Al3Li [Pm-3m], Li vacancy adjacent to the C interstitial / r²SCAN (remark: not checked against measurements; may not be converged with the cell's size; probably only metastable against splitting into two defects) / formation energy relative to that of C's most stable site (extreme Al-rich limit, where a native defect costs no energy): 0.66 eV / formation energy relative to that of C's most stable site (extreme Li-rich limit, where a native defect costs no energy): 1.03 eV / formation energy relative to that of C's most stable site (chemical potentials midway between their two extremes): 0.85 eV